According to r²SCAN, Li3Y2Rh4 (P-3m1) has an E_form of -0.4 eV/atom.